Task: estimate the DFT-r2SCAN result for La3AlO6 [Cm].
Answer: density 6.167 g/cc, average nearest-neighbor distance 2.087 Å, a 13.00 Å, lattice parameter b 3.939 Å, c lattice constant 5.966 Å and angle between the a and c axes of the conventional cell 108.0 °